Calculated properties

Cu2 In2 Mg1 Se5 in Cm, monoclinic; r2SCAN meta-GGA; lowest zone-center optical phonon frequency (negative if imaginary): 38.74 cm-1